At the r2SCAN ΔSCF on r2SCAN+rVV10 geometries level, a C atom (bonded to 2 O, and to O and Hf of the surface) of intact adsorbed CO2 on clean m-HfO₂(-111) (adsorbate coverage of 0.76 per nm²) (remark: not checked against measurements) shows a C 1s BE shift, initial-state part (reference: C bonded to 2 O in gas-phase CO₂) of 0.11 eV.
At the r2SCAN+rVV10 level, Hf₀.₅Zr₀.₅O₂ in the antipolar Pbca structure with a cation-site Ce doping level of 6.25% (epitaxial constraint: polar phase (111), biaxial strain +3%, orientation of lowest energy for this phase, 1 SQS, Hf₁₅Zr₁₅Ce₂O₆₄) (remark: not checked against measurements) shows a shortest lattice parameter of the pseudocubic cell of 5.121 angstrom, an intermediate pseudocubic lattice constant of 5.146 angstrom and a longest pseudocubic lattice parameter of 5.320 angstrom.
At the GGA-PBEsol level, Zn-substituted anatase TiO₂ with 1 Zn on the Ti sublattice and 1 vacancy on the O sublattice per 16 f.u. (relaxed to zero stress, lowest-energy configuration sampled) (remark: the same calculation in r2SCAN+rVV10 missed its lab check; these methods wrongly put other TiO2 phases below rutile) shows a ΔE_tot w.r.t. the rutile-type phase of -30.3 meV per formula unit.
According to RPBE//rev-vdW-DF2, H atom transfer from adsorbed C₂H₄ to the Si-terminated CoSi₂(111) surface, leaving CH₂CH* (remark: not checked against measurements) has a surface reaction energy ΔE, each adsorbate in its own cell of -0.14 eV.
At the r2SCAN meta-GGA level, ZrO₂:Cr (Pca2₁, 12.5% cation-site substitution, 3.12% of O sites vacant for charge balance) (zero pressure, single Zr₂₈Cr₄O₆₂ SQS realization, uniform (no nucleation or domain walls) switching via Pbcm with through-plane O displacement past the cations) (remark: the same calculation in r2SCAN+rVV10 missed its lab check; includes an atom's hop to another site; real films switch at far lower fields) shows an Ec,int from the path's maximum slope, forward direction of 20.2 MV/cm and an intrinsic coercive field from the maximum slope of the switching path, backward of 21.6 MV/cm.
At the r2SCAN on r2SCAN+rVV10 geometries level, Mn in place of Ti paired with a vacancy of O at the 180° domain wall on (100) in tetragonal PbTiO3 (with a and b clamped to SrTiO3, charge 0, defect at (0.5, 0.5, 0.5) and (0.5, 0.5, 0) of the non-polar parent's cell, one defect per 65 Å² of wall, wall moving held flat) (remark: not checked against measurements; the defect partly reverses its neighbours; the wall slides freely from some places) shows an overall barrier to wall passage through the defect, lower-barrier direction of 0.426 eV and an overall DW propagation barrier across the defect site (harder direction) of 0.667 eV.
According to HSE06 hybrid DFT, Au on Si's site next to C on Si's site in diamond cubic Si (Fd-3m) (net spin 1 μB at charge 0 and 2 μB at charge -1) (remark: the spin is unsure; such values missed their lab check) has a spectral width of the emission at T = 0 K (e⁻ capture, initial q = 0) of 0.12 eV and a photoluminescence linewidth at 0 K for recombination of a valence-band hole with the defect in charge state -1 of 0.11 eV.
According to r2SCAN+rVV10, polar o-ZrO₂ with 6.25% of the cations replaced by Ti ((001)-oriented film at -3% epitaxial strain, biaxial, one Zr₃₀Ti₂O₆₄ special quasirandom structure, uniform switching through the Pbcm phase, oxygen ions passing through the cation planes) (remark: not checked against measurements) has a polarisation switching barrier of 80.9 meV per formula unit, a relative energy of the reversed state (initial state = 0, dopants not redistributed) of 0.2 meV per formula unit and a Psp (half the switching charge along c) of 63.0 μC cm⁻².
At the HSE06+rVV10 on r2SCAN+rVV10 geometries level, one Ir atom on free-standing pristine monolayer 1H-MoS2, at 6% biaxial tension (remark: not checked against measurements; a trap on the path costs more to leave) shows a penetration barrier through the sheet from the landing site of 0.58 eV.
At the HSE06 on r2SCAN+rVV10 geometries level, layered hexagonal AlN alloyed with In (8.33% of the cation sublattice), flat layers imposed (lattice-matched in plane to wurtzite (0001), biaxially strained by +1%, one SQS supercell (Al₄₄In₄N₄₈)) (remark: not checked against measurements) shows a total energy difference with respect to the wurtzite-phase film of 394.1 meV per formula unit.
According to one-shot HSE06 on r2SCAN+rVV10 orbitals and geometries, a free-standing (010) slab of monoclinic (P21/c) Hf₀.₅Zr₀.₅O₂ with 6 cation layers (alternating Hf/Zr layers, coverage of 3 H₂O per 27 Å² surface cell on each side) (remark: not checked against measurements) has an E_form from bulk monoclinic P21/c and free molecular H₂O at 0 K of -108.8 meV per cation.
At the r2SCAN meta-GGA level, antisite Al on the Hf sublattice (AlHf) in Al3 Hf1 (I4/mmm, tetragonal) (Al3Ti-type structure) shows a relaxation volume V_rel calculated with a supercell of 256 lattice sites of -2.4 Å3, a nearest defect atom–Al distance of 2.76 angstrom and a QTAIM charge of the Al defect atom of 0.11 e.
At the one-shot HSE06 on r2SCAN+rVV10 orbitals and geometries level, a free-standing (011) film of 8 cation layers cut from polar orthorhombic (Pca21) ZrO2 (polar axis c, with 1 × (O replaced by N on the positive face and H⁺ added on the negative face) per 38 Å² cell) (remark: not checked against measurements; rough, as the bare film leaves this phase) shows a reaction energy per pair of surface charges added to the bare film, consuming NH₃ and releasing H₂O (negative = favorable) of 2.390 eV.
According to PBEsol ΔSCF on r2SCAN+rVV10 geometries, an O atom (bonded to 2 Al and Ni of the surface; one of 2 alike) of reacted O2 (split into 2 × O (on Al and Ni)) on bare (110) face of NiAl (adsorbate coverage of 1.08 per nm²) (remark: its lab check passed, but had no case like this; other products may be lower) has a BE(O 1s) relative to the Fermi edge with single-line experimental calibration of 529.93 eV.
According to PBEsol (partly with r2SCAN force constants) + T-matrix and Boltzmann transport, an In atom occupying a Be lattice site (InBe) in α-beryllium oxide (defects of charge +1 at 1×10²⁰ cm⁻³, no scattering by free electrons or holes, mean over crystal directions) (remark: the same calculation in r2SCAN missed its lab check on dopants that give free carriers; the defect's scattering is probably a little low; from a small supercell, whose images affect the defect strongly) has a LTC at 300 K with the defect modelled solely by changes in interatomic force constants of 196 W/mK.
According to r2SCAN meta-GGA, a freestanding 2.33 nm (110) film of Al1 Ir1 (Pm-3m, cubic) (11 monolayers) has a separation of atomic planes 1 and 2 from the top after relaxation of 2.145 angstrom, a separation of atomic planes 2 and 3 from the top after relaxation of 2.113 angstrom and a separation of atomic planes 3 and 4 from the top after relaxation of 2.115 angstrom.
At the PBEsol on r2SCAN geometries level, Si migration by the vacancy mechanism in Ti2AlC (P63/mmc) (on Al's site, paired with a vacancy of Al) (remark: not checked against measurements) shows an Eb(solute–vacancy), with Eb > 0 for attraction of 0.09 eV.
At the ωB97M(2)//PBE0-D3(BJ) level, the gas-phase reaction Te(NH2)2 → Te(NH2) + NH2 (remark: not checked against measurements) shows a BDE at 298 K of 237.5 kJ/mol.
At the transition-state theory on optB88-vdW//r2SCAN+rVV10 level, the reaction SiMe2Cl2 → C2H5Cl2Si* + H* (by C-H scission; SiMe2Cl2 = dichlorodimethylsilane) on bare Ru(0001) surface (1.01 nm² supercell, gas pressure 10 Pa) (remark: r2SCAN+rVV10 missed its lab check on sticking probabilities) shows an activation energy for reaction out of the adsorbed state from the Arrhenius equation at 250 °C of 0.51 eV, a common logarithm of the forward reaction rate coefficient (per second, from the adsorbed state) at 250 °C of 7.1, a log10 of the rate constant of the reverse reaction in s⁻¹ at 250 °C of 3.9 and a log10 of the reaction probability per impingement at T = 250 °C of -3.1.
At the HSE06 (partly with r2SCAN force constants) + T-matrix and Boltzmann transport level, a Ga atom occupying a C lattice site (GaC) in 4H-silicon carbide (P6₃mc, hexagonal) (4H polytype, C(h) site, q = -1, no phonon-carrier scattering, defect concentration 1×10²⁰ cm⁻³, directionally averaged) (remark: the same calculation in r2SCAN missed its lab check on dopants that give free carriers; the defect's scattering is probably a little low) shows a phonon thermal conductivity degradation (T = 300 K) of 62 % and a 1/κ_defective − 1/κ_pristine at 300 K of 3.4 m K/kW.
According to r2SCAN+rVV10, Sn(NMe2)4 adsorbed on β-Si3N4(0001) with 6.0 F and 6.0 NH per nm² (non-dissociative adsorption, θ = 0.67 nm⁻²) has a minimum non-bonding separation of adsorbate H from surface F of 2.29 angstrom, a largest change in d(Sn–N) from the free to the adsorbed molecule of 0.022 angstrom and a largest change in d(C–N) from the free to the adsorbed molecule of 0.012 angstrom.
According to r2SCAN with semicore states, an O atom (bonded to 1 In and 2 Ga at 1.81 to 2.15 Å) in amorphous InGaZnO4 (cooled at 270 K/ps) (defect-free, quenched sample 6) (remark: such values missed their lab check; a learned potential made the glass) has a ¹⁷O C_Q of -4.42 MHz.
According to ωB97M-V without VV10//ωB97X-D3(BJ), gaseous BFBr (name: bromofluoroboron) (remark: not checked against measurements) has a mean electronic polarisability at zero frequency of 5.88 Å3.
At the r2SCAN+rVV10 on r2SCAN geometries level, a single Zn impurity in hydrogenated a-SiC with 42% H (energetically preferred site of each cell, arithmetic mean over cells) (remark: not checked against measurements; the glass is a bond-switching model; charge or spin leaves the guest in some cells; a charge between them is left out, as it didn't stay on the guest) shows a trap level Et − Ev (+2/0) of 0.09 eV.
According to LAK + Boltzmann transport with a constant mean free path, Ca1 Si2 Zn2 (I4/mmm, tetragonal) (geometry optimized at the r²SCAN level) (remark: the same calculation in r2SCAN missed its lab check; a component's sign depends on the scattering that is assumed) has an ordinary low-field Hall coefficient RH for B ∥ a at 295 K (negative for electrons) of 6.41 ×10⁻¹⁰ m³/C, a RH (ordinary, B → 0, B ∥ c, T = 295 K, negative if electron-like) of -2.51 ×10⁻¹⁰ m³/C and a direction-averaged initial slope dρ_H/dB of the ordinary Hall resistivity at 295 K (negative if electron-like) of 3.43 ×10⁻¹⁰ m³/C.
According to scalar-relativistic CCSD(T), an isolated pair of neutral Ar and Rb atoms (lowest electronic state found, relative to the separate atoms) (remark: not checked against measurements) has an E_int at R = 0.9 Å of 208.3 eV, an E_int at R = 1 Å of 141.7 eV, an E_int at R = 1.1 Å of 97.98 eV, an E_int at R = 1.2 Å of 69.86 eV, an E_int at R = 1.3 Å of 50.88 eV and an E_int at R = 1.4 Å of 37.83 eV.
According to rev-vdW-DF2, Ru(chd)(CO)3 adsorbed on Ru/Si-terminated CsCl-type RuSi(110) (chd: 1,3-cyclohexadiene) (remark: this method missed its lab check) has an adsorbate binding energy (negative = attractive) of -0.63 eV and a reaction energy to form it from solid ruthenium and gaseous CH₄, H₂O and H₂ of 11.38 eV.
According to rev-vdW-DF2//r2SCAN+rVV10, the reaction I* + H* → HI(g) (recombinative desorption) at two bonded surface atoms (Ge-I and Ge-H) on otherwise H-saturated Si(110) (surface cell area 1.25 nm²) (remark: not checked against measurements) has a reaction energy to the separated products of 2.10 eV, a reaction energy, final state = products on the surface before desorption of 1.71 eV and a ΔE_des of the gaseous product of 0.39 eV.
At the B2GP-PLYP-D3(BJ)//ωB97X-D3(BJ) level, the gas-phase dissociative ionization e⁻ + SiH2ClI → SiH2I⁺ + Cl + 2 e⁻ (remark: not checked against measurements) shows a 0 K thermochemical threshold energy of 12.09 eV.
At the rev-vdW-DF2 level, splitting of Al(C₂H₅)Br* into AlBr* + C₂H₅* on the mixed aluminum/scandium-terminated Al₃Sc(111) surface (remark: this method puts whole depositions too far uphill) shows a surface reaction energy ΔE, each adsorbate in its own cell of 0.31 eV.
At the ωB97X-D3(BJ) level, gaseous AsHI⁺ (singlet, cation of: hydridoiodoarsenic) shows a Hirshfeld charge on As of 0.58 e, a Hirshfeld charge on H of 0.05 e and a Hirshfeld charge on I of 0.37 e.
At the r2SCAN meta-GGA level, a recoil event initiated on the carbon sublattice of carbon (C) (Fd-3m, cubic) (individual trajectory, 184-atom cell, T = 0 K, struck atom bound to 4 C atoms and given 35.7 eV of kinetic energy, directed about 3° from [111] and 3° from the direction of a bonding partner, C atom 1.5 Å forward along the recoil axis at a lateral offset of 0.1 Å) (remark: not checked against measurements; run without spin, though a magnetic state lies lower) shows a stored defect energy after relaxation of 16.64 eV.